[DFT (r2SCAN)] SrLaO2(O2) (Cm), (100) face, top layer O, then La, from the bulk band edges: electron affinity = 3.19 eV
[hybrid DFT (HSE06)] silicon, Pt_Si–C_i complex (remark: Pt_Si–C_i can rearrange into a lower defect): E_b ((Pt_Si-C_i)[+] formed from Pt_Si[+] + C_i[0], energy released on pairing) = 1.47 eV, E_b ((Pt_Si-C_i)[−] formed from Pt_Si[−] + C_i[0], energy released on pairing) = 1.85 eV
[hybrid DFT (HSE06)] 2H-molybdenum disulfide, Re_Mo–V_S complex (remark: the donor level of Re_Mo is probably too deep): E_b ((Re_Mo-V_S)[+] formed from Re_Mo[+] + V_S[0], energy released on pairing) = 0.07 eV, E_b ((Re_Mo-V_S)[0] formed from Re_Mo[+] + V_S[−], energy released on pairing) = 0.72 eV, E_b ((Re_Mo-V_S)[−] formed from Re_Mo[0] + V_S[−], energy released on pairing) = 0.93 eV
[r²SCAN with HSE06 band edges] barium indium niobate (Fm-3m), Ti_Nb (remark: further charges may be stable): emission bandwidth at 300 K for electron capture by a center of charge 0 = 0.59 eV
[DFT (r2SCAN)] Hf2Ti2N3 (C2/m), (31-1) face, top layer Ti, then Hf2N3: workfunction = 2.97 eV
[r²SCAN+rVV10] SrBi2O4 (C2/m), neutral V_O, under O-rich conditions, 4i site with fractional coordinates 0.21, 0, 0.85: E_f = 3.57 eV
[DFT (r2SCAN)] Co2AlSi2 (P-3m1), neutral V_Co, μ_Co at the Co-rich limit: E_f = 1.11 eV
[r²SCAN+rVV10 with HSE06 band edges] Ba2SrAs4 (Fdd2), Te_As, crystallographic site 16b, atomic coordinates (0.09, 0.33, 1.0): ZPL energy for electron capture by the +1 charge state = 0.62 eV, E_rel (e⁻ capture at q = +1) = 0.38 eV, mean phonon energy of the q → q − 1 electron-capture transition with q = +1 = 14 meV, lower-bound estimate of the Huang–Rhys parameter S for electron trapping in charge state +1 = 27.1, classical electron capture barrier ΔE_b (initial charge +1) = 0.04 eV
[DFT (r2SCAN)] ordered zinc blende In0.5Ga0.5As, diffusion of interstitial N, neutral, unpaired electrons: 1 (remark: In r2SCAN, at the highest saddle, a mostly filled level lies 0.45 eV above the host's conduction edge, so with that method's gap the defect may not hold this charge there): ΔE_m for migration in the (0 0 1) plane = 0.80 eV, E_m (3D, upper bound) = 1.72 eV
[r²SCAN with HSE06 band edges] LiMg4Os2H13 (P63/mmc), Li_i (remark: further charges may be stable): charge-state transition level (+/0) referenced to the VBM = 4.11 eV, charge-state transition level (+/0) under the CBM = 0.48 eV
[DFT (r2SCAN)] γ′-tetranickel nitride, (100) face, top layer Ni2N, then 2 Ni: workfunction = 5.06 eV
[r²SCAN+U] InWO4 (Cmmm), (331) surface, ending in O over InWO2: calculated surface band gap = 2.06 eV
[DFT (r2SCAN)] Si2N2O (Cmc21), F on O's site next to a vacancy of Si (remark: F_O–v_Si(-3) may not be converged): charge-state transition level (2−/3−) referenced to the VBM = 3.10 eV
[DFT (r2SCAN)] Y4Ga2O9 (P21/c), self-trapped hole (STH): polaron binding energy = 0.83 eV, level position above the VBM = 2.19 eV, strain energy of the distorted lattice = 1.36 eV, hopping energy barrier E_hop = 0.39 eV
[hybrid DFT (HSE06)] monoclinic HfO2 (P21/c), Mg on Hf's site next to W on Hf's site: charge-state transition level (0/−) referenced to the VBM = 3.29 eV, charge-state transition level (0/−) under the CBM = 2.39 eV, charge-state transition level (−/2−) referenced to the VBM = 4.00 eV, charge-state transition level (−/2−) under the CBM = 1.69 eV, charge-state transition level (2−/3−) referenced to the VBM = 5.35 eV, charge-state transition level (2−/3−) under the CBM = 0.34 eV
[DFT (r2SCAN)] LaZnAsO (R-3m), (0001) surface, ending in Zn over As, from the bulk band edges: electron affinity = 3.36 eV